ZnS [F-43m], in tension along [110], other stresses relaxed | PBEsol (remark: the same calculation in r2SCAN missed its lab check) | ideal tensile strength (first maximum of the true stress): 11.8 GPa
Cu [Fm-3m], ordered alloy with As on 1 of 16 Cu sites, neutral Cu15As cell of symmetry Im-3m, in tension along [110], other stresses relaxed | RPBE (remark: not checked against measurements; earlier instabilities weren't tested) | ideal tensile strength (first maximum of the true stress): 3.90 GPa | ε_eng at peak tensile stress: 7.5 % | Δσ_ideal/σ_ideal(pure host): -11.9 %